Calculated properties

According to r²SCAN+rVV10 on rev-vdW-DF2 geometries, an ordered monolayer of the phosphonic acid C18H39O3P (R-PO(OH)2 → RPO3* + H2, R = octadecyl) on clean iridium (111) surface (5.24 × 10¹⁴ molecules/cm², 1 per cell) (remark: this kind of calculation missed its lab check; such changes were mostly too negative) has a change in work function after coating (Δφ) of -1.93 eV.